Computed values

Calculations on Li2TiSiO5 [P4/nmm] with r2SCAN+U yield a mass density of 3.10 g/cm³ and a ΔE vs. competing phases of -12 meV atom⁻¹.